Ca2Ga2As (P-3m1) by r²SCAN -> volume 23 A^3/atom
Sc2OsAg (Fm-3m) by GGA-PBEsol -> electron-phonon resistivity at 300 K 9 uOhm cm
TbSiBO5 (P21/c) by r²SCAN -> high-frequency dielectric constant ε_∞ 3.17, lowest optical phonon frequency 95 cm-1, maximum phonon frequency ω_max at Γ (with NAC) 1264 cm-1, width of the negative-permittivity region between 770 and 1250 cm⁻¹ 1 cm-1
tetragonal KIO3 (P-421c, #114) by a learned potential, harmonic, on a structure that the potential relaxed and DFT didn't -> lowest Γ-point optical phonon frequency from a machine-learned potential (negative if imaginary) -12 cm-1, ML-potential frequency of the top Gamma-point phonon excluding the LO shift 827 cm-1, minimum phonon frequency over cell-doubling q-points with a machine-learned interatomic potential (negative values denote imaginary frequencies) 14 cm-1, highest phonon frequency from a machine-learned interatomic potential 839 cm-1